Ge₂Si (No. 31), [001] axis strained uniaxially by -1.5% by Tersoff (force field) → mean atomic volume 21.6 Å3/atom